Compound & Symmetry & System & Method & Remark & Result \\
\hline
AgCNO & #148 & neutral point defect C$_{N}$, 24-atom cell & vdW-DF-cx & - & net μ$_{spin}$ per cell 1 μ_B; maximum spin magnetic moment on a single atom 0.391 μ_B \\
Br$_{2}$CsTl & #166 & - & WC & - & theoretical largest spacing between adjacent energy levels near the Fermi level 3.211 eV; theoretical highest occupied to lowest unoccupied eigenvalue gap 3.211 eV \\
Ba$_{2}$BiLuO$_{6}$ & #12 & point defect Si$_{Bi}$, 1 in 4 & DFT (r2SCAN) & - & net μ$_{spin}$ per cell 1 μ_B; maximum spin magnetic moment on a single atom 0.203 μ_B \\
AlBaCaCu & #160 & point defect Zn$_{Al}$, 1 in 7 & DFT (LDA) & - & electronic density of states near the Fermi level (within about 0.4 eV) 0.852 states/eV per atom \\
B$_{3}$CaN$_{6}$Sr$_{4}$ & #229 & point defect O$_{N}$, 1 in 12 & vdW-DF-cx & - & electronic density of states near the Fermi level (within about 0.4 eV) 0.149 states/eV per atom \\
CoMn$_{8}$ & #139 & - & MEAM (force field) & not the ground state & G$_{Hill}$ 42.06 GPa; polycrystalline Young's modulus (Hill) 115.0 GPa; C$_{11}$ 212.2 GPa; C$_{12}$ 88.90 GPa; C$_{13}$ 128.9 GPa; C$_{33}$ 172.6 GPa \\
Mo$_{8}$Nb(110) slab & #139 & 6.7 Å film & DFT (PBEsol) & - & electronic density of states near the Fermi level (within about 0.2 eV) 1.014 states/eV per atom \\
AgPS & #62 & point defect Se$_{S}$, 1 in 8 & DFT (r2SCAN) & - & energy of substitution 0.29 eV \\
CaCuSn & #129 & point defect Mn$_{Cu}$, 1 in 8 & DFT (r2SCAN) & - & electronic density of states near the Fermi level (within about 0.4 eV) 0.444 states/eV per atom; DOS spin polarization near E$_{F}$ 6.18 %; net μ$_{spin}$ per cell 3.737 μ_B; maximum spin magnetic moment on a single atom 4.075 μ_B \\
Ag$_{2}$LaZn & - & thin film exposing the (11-20) face, about 11 Å thick (on the ordered crystal's own axes) & DFT (PBEsol) & - & cell length a 5.490 Å; b 7.145 Å; avg. NN distance r$_{NN}$ 2.796 Å; distance between the outermost atomic planes 9.116 Å \\
KNaCu2Te2 & P-3m1 & Sb substituting for Te, 1 in 8 & hybrid DFT (HSE06) & doubtful: it includes the strain energy of another functional's geometry & energy of substitution 1.70 eV \\
wurtzite-stannite Cu$_{2}$S$_{4}$SiZn & - & point defect Ni$_{Zn}$, 1 in 4 & DFT (r2SCAN) & - & net μ$_{spin}$ per cell 2 μ_B; maximum spin magnetic moment on a single atom 1.288 μ_B \\
Zr4NbCN4 & R-3m & neutral B interstitial, 30-atom cell, from the pure elements & DFT (r2SCAN) & - & ΔE$_{f}$ 4.28 eV \\
FTl & - & thin film exposing the (010) face, about 9 Å thick & GW (G0W0@r2SCAN) & - & theoretical band gap 5.12 eV \\
Ag$_{3}$Sn & #194 & neutral point defect N$_{i}$, 24-atom cell, Sn-rich & hybrid DFT (HSE06) & doubtful: it includes the strain energy of another functional's geometry & ΔE$_{f}$ 3.45 eV \\
Ag$_{6}$AuIn$_{2}$ & #12 & - & r2SCAN+SOC & - & electronic density of states near the Fermi level (within about 0.4 eV) 0.263 states/eV per atom \\
RbMgMnCl6 & C2 & (100) surface, 9.8 Å film & DFT (r2SCAN) & - & electron affinity χ 6.41 eV \\
Mo$_{2}$S$_{8}$TaV & #156 & - & r2SCAN+D3(BJ) & - & maximum spin magnetic moment on a single atom 0.986 μ_B \\
CaIn$_{2}$Ir$_{4}$Sn$_{4}$ & - & thin film exposing the (001) face, about 14 Å thick (on the ordered crystal's own axes), with Si for the outermost Sn & HSE12 & doubtful & E$_{vac}$ − E$_{F}$ 4.94 eV \\
In$_{2}$MgRh$_{3}$ & #164 & - & r2SCAN+D3(BJ)-ATM & - & average volume per atom 15.7 A^3/atom \\
AsGa$_{2}$N & #26 & neutral point defect As$_{Ga}$ (site 2 of 2), 32-atom cell, from the pure elements & DFT (r2SCAN) & - & ΔE$_{f}$ 1.94 eV \\
As$_{3}$CrMoP & #8 & - & HSEsol & - & electronic density of states near the Fermi level (within about 0.4 eV) 0.145 states/eV per atom; alloy formation enthalpy from the Cm parent compounds MoCrAs$_{4}$ and MoCrP$_{4}$ -6.959 meV/atom \\
spinel Mg$_{2}$O$_{4}$V & - & point defect Ti$_{V}$, 1 in 4 & DFT (PBEsol) & - & electronic density of states near the Fermi level (within about 0.4 eV) 0.284 states/eV per atom; DOS spin polarization near E$_{F}$ 99.83 %; net μ$_{spin}$ per cell 3 μ_B; maximum spin magnetic moment on a single atom 0.822 μ_B \\
F$_{6}$Mn$_{2}$Sr(10-11) slab & #162 & 7.0 Å film & HISS & - & E$_{vac}$ − E$_{VBM}$ 7.22 eV \\
ZrCo3B2 & R-3m & Hf substituting for Zr (site 1 of 2), 1 in 6 & MS0 & - & electronic density of states near the Fermi level (within about 0.4 eV) 0.470 states/eV per atom \\
F$_{4}$O$_{2}$Rb$_{2}$Te(101) slab & #87 & 10.2 Å film & hybrid DFT (HSE06) & - & E$_{vac}$ − E$_{VBM}$ 7.55 eV \\
IrRhPd & P-3m1 & (10-10) surface, 9.4 Å film & r2SCAN+SOC & - & E$_{vac}$ − E$_{F}$ 5.07 eV \\
BiLa$_{3}$O$_{3}$ & #12 & - & MACE-MPA-0+D3(BJ) (machine-learned potential) & - & E$_{form}$ -2.97 eV per atom \\
HfO$_{6}$SnSr$_{2}$(100) slab & #87 & 11.4 Å film & DFT (LDA) & doubtful: it includes the strain energy of another functional's geometry & E$_{surf}$ 1.52 J/m^2 \\
AsGa$_{4}$Sb$_{3}$ & #115 & neutral point defect Sb$_{Ga}$ (next to 2 As and 2 Sb), 32-atom cell, from the pure elements & PET-OMAD-S (machine-learned potential) & - & ΔE$_{f}$ 1.38 eV \\
GaGe$_{2}$Pd$_{8}$(001) slab & #71 & 5.8 Å film & DFT (PBEsol) & - & E$_{vac}$ − E$_{F}$ 5.05 eV \\
Ca$_{2}$Ga$_{2}$LaZn$_{2}$(11-20) slab & #166 & 11.1 Å film & DFT (r2SCAN) & doubtful: the cells may differ in a second way, such as a distortion that only some of them made, so their differences needn't come from the stated change & electronic density of states near the Fermi level (within about 0.2 eV) 0.640 states/eV per atom \\